Computed values

We ran r²SCAN+rVV10 on a surface Si atom (bonded to 3 Si, and to N of the adsorbate; 0.5 Å below the adsorbate-free surface's top heavy atom) beside intact adsorbed NH3 on clean Si(100)-p(2×2) with buckled dimers (adsorbed at an areal density of 0.85/nm²) and found that its shortest bond length Si-Si is 2.35 Å, its longest bond length Si-Si is 2.41 Å and its bond length Si-N (to the adsorbate) is 1.95 Å.